DFT results

Y4BiAs3 (P63/mmc)
functional: r²SCAN+rVV10
Bi-site V_zz: -15.3 ×10²¹ V/m²
Bi-site field-gradient asymmetry parameter: 0.00
absolute value of eQV_zz/h at the bismuth nucleus: 156 MHz
highest pure quadrupole resonance frequency of bismuth: 25.9 MHz

TiVMn2 (P4/mmm)
functional: r2SCAN
Ti-site V_zz: -0.39 ×10²¹ V/m²
Ti-site field-gradient asymmetry parameter: 0.00
absolute value of eQV_zz/h at the titanium nucleus: 2.31 MHz
highest pure quadrupole resonance frequency of titanium: 0.495 MHz
V-site V_zz: 0.53 ×10²¹ V/m²
V-site field-gradient asymmetry parameter: 0.00

LiHC2O2 (P-1)
functional: r2SCAN
Li-site V_zz: -0.032 ×10²¹ V/m²
Li-site field-gradient asymmetry parameter: 0.35
absolute value of eQV_zz/h at the lithium nucleus: 0.031 MHz
highest pure quadrupole resonance frequency of lithium: 0.016 MHz
H-site V_zz: 2.84 ×10²¹ V/m²
H-site field-gradient asymmetry parameter: 0.04

Ag3FeF8 (P1)
functional: r²SCAN+U
Fe-site V_zz: -6.02 ×10²¹ V/m²
Fe-site field-gradient asymmetry parameter: 0.21

elpasolite cesium sodium scandium chloride
functional: r²SCAN+rVV10
Cs-site V_zz: 0.00 ×10²¹ V/m²
Na-site V_zz: 0.00 ×10²¹ V/m²
Sc-site V_zz: 0.00 ×10²¹ V/m²
Cl-site V_zz: 5.43 ×10²¹ V/m²
Cl-site field-gradient asymmetry parameter: 0.00
absolute value of eQV_zz/h at the chlorine nucleus: 10.7 MHz

La2Pd2Sn (Immm)
functional: r2SCAN
La-site V_zz: -6.56 ×10²¹ V/m²
La-site field-gradient asymmetry parameter: 0.82
absolute value of eQV_zz/h at the lanthanum nucleus: 32.7 MHz
highest pure quadrupole resonance frequency of lanthanum: 6.50 MHz
Pd-site V_zz: 18.6 ×10²¹ V/m²
Pd-site field-gradient asymmetry parameter: 0.09

CuSeO3 (copper selenite) (P21/m)
functional: r²SCAN+U+rVV10
Cu-site V_zz: -7.56 ×10²¹ V/m²
Cu-site field-gradient asymmetry parameter: 0.31
absolute value of eQV_zz/h at the copper nucleus: 40.2 MHz
highest pure quadrupole resonance frequency of copper: 20.4 MHz
Se-site V_zz: -37.2 ×10²¹ V/m²
Se-site field-gradient asymmetry parameter: 0.23

MgHfZnIn (Pmmm)
functional: r2SCAN
In-site V_zz: 14.9 ×10²¹ V/m²
In-site field-gradient asymmetry parameter: 0.45
absolute value of eQV_zz/h at the indium nucleus: 278 MHz
highest pure quadrupole resonance frequency of indium: 45.6 MHz

TbTaO4 (C2/c)
functional: r2SCAN
Ta-site V_zz: -25.9 ×10²¹ V/m²
Ta-site field-gradient asymmetry parameter: 0.20
absolute value of eQV_zz/h at the tantalum nucleus: 1985 MHz
highest pure quadrupole resonance frequency of tantalum: 424 MHz

Na2MnVSe4 (P2/m)
functional: r2SCAN
Mn-site V_zz: -1.09 ×10²¹ V/m²
Mn-site field-gradient asymmetry parameter: 0.89
absolute value of eQV_zz/h at the manganese nucleus: 8.67 MHz
highest pure quadrupole resonance frequency of manganese: 2.34 MHz
V-site V_zz: 4.57 ×10²¹ V/m²
V-site field-gradient asymmetry parameter: 0.90

Fe2CoZn (P4/mmm)
functional: r2SCAN
Fe-site V_zz: -4.53 ×10²¹ V/m²
Fe-site field-gradient asymmetry parameter: 0.66
Co-site V_zz: -1.02 ×10²¹ V/m²
Co-site field-gradient asymmetry parameter: 0.00
absolute value of eQV_zz/h at the cobalt nucleus: 10.4 MHz
highest pure quadrupole resonance frequency of cobalt: 2.22 MHz

RbAg3HfSe4 (P-43m)
functional: r²SCAN+rVV10
Rb-site V_zz: 0.00 ×10²¹ V/m²
Ag-site V_zz: -3.81 ×10²¹ V/m²
Ag-site field-gradient asymmetry parameter: 0.00
Hf-site V_zz: 0.00 ×10²¹ V/m²
Se-site V_zz: -12.8 ×10²¹ V/m²
Se-site field-gradient asymmetry parameter: 0.00

SrPdZn (P-6m2)
functional: r2SCAN
Sr-site V_zz: -3.19 ×10²¹ V/m²
Sr-site field-gradient asymmetry parameter: 0.00
absolute value of eQV_zz/h at the strontium nucleus: 23.5 MHz
highest pure quadrupole resonance frequency of strontium: 3.92 MHz
Pd-site V_zz: 4.41 ×10²¹ V/m²
Pd-site field-gradient asymmetry parameter: 0.00

C15H11ClO4 (P21)
functional: r²SCAN+rVV10
Cl-site V_zz: 34.9 ×10²¹ V/m²
Cl-site field-gradient asymmetry parameter: 0.16
absolute value of eQV_zz/h at the chlorine nucleus: 69.0 MHz
highest pure quadrupole resonance frequency of chlorine: 34.6 MHz

C4H14N2O6P2Zn2 (P21/c)
functional: r²SCAN+rVV10
N-site V_zz: -5.31 ×10²¹ V/m²
N-site field-gradient asymmetry parameter: 0.45
absolute value of eQV_zz/h at the nitrogen nucleus: 2.62 MHz
highest pure quadrupole resonance frequency of nitrogen: 2.26 MHz
Zn-site V_zz: -3.82 ×10²¹ V/m²
Zn-site field-gradient asymmetry parameter: 0.77

La2CuTiO6 (P21/c)
functional: r²SCAN+U
La-site V_zz: -11.9 ×10²¹ V/m²
La-site field-gradient asymmetry parameter: 0.70
absolute value of eQV_zz/h at the lanthanum nucleus: 59.3 MHz
highest pure quadrupole resonance frequency of lanthanum: 12.1 MHz
Cu-site V_zz: 23.1 ×10²¹ V/m²
Cu-site field-gradient asymmetry parameter: 0.15

Zr5Co2Au2 (Cmce)
functional: r2SCAN
Co-site V_zz: 4.05 ×10²¹ V/m²
Co-site field-gradient asymmetry parameter: 0.14
absolute value of eQV_zz/h at the cobalt nucleus: 41.1 MHz
highest pure quadrupole resonance frequency of cobalt: 8.80 MHz

SbOF3 (P212121)
functional: r2SCAN
Sb-site V_zz: -16.1 ×10²¹ V/m²
Sb-site field-gradient asymmetry parameter: 0.39
absolute value of eQV_zz/h at the antimony nucleus: 211 MHz
highest pure quadrupole resonance frequency of antimony: 61.5 MHz
O-site V_zz: 15.1 ×10²¹ V/m²
O-site field-gradient asymmetry parameter: 0.48

Pm2UO6 (Immm)
functional: r2SCAN
U-site V_zz: -13.3 ×10²¹ V/m²
U-site field-gradient asymmetry parameter: 0.64

Rb4AuBrCl2 (I4/mmm)
functional: r²SCAN+rVV10
Br-site V_zz: -0.141 ×10²¹ V/m²
Br-site field-gradient asymmetry parameter: 0.00
absolute value of eQV_zz/h at the bromine nucleus: 1.05 MHz
highest pure quadrupole resonance frequency of bromine: 0.525 MHz
Cl-site V_zz: 0.054 ×10²¹ V/m²
Cl-site field-gradient asymmetry parameter: 0.00

Cs5Ac2F12 (C2/m)
functional: r2SCAN
Ac-site V_zz: 18.5 ×10²¹ V/m²
Ac-site field-gradient asymmetry parameter: 0.68

CaY2GaN (P4/mmm)
functional: r2SCAN
Ga-site V_zz: 1.52 ×10²¹ V/m²
Ga-site field-gradient asymmetry parameter: 0.00
absolute value of eQV_zz/h at the gallium nucleus: 6.28 MHz
highest pure quadrupole resonance frequency of gallium: 3.14 MHz
N-site V_zz: 0.17 ×10²¹ V/m²
N-site field-gradient asymmetry parameter: 0.00

CmWN3 (Ama2)
functional: r2SCAN
W-site V_zz: 12.8 ×10²¹ V/m²
W-site field-gradient asymmetry parameter: 0.07

Ti5MnFe4 (P4/mmm)
functional: r2SCAN
Mn-site V_zz: 1.96 ×10²¹ V/m²
Mn-site field-gradient asymmetry parameter: 0.00
absolute value of eQV_zz/h at the manganese nucleus: 15.6 MHz
highest pure quadrupole resonance frequency of manganese: 4.69 MHz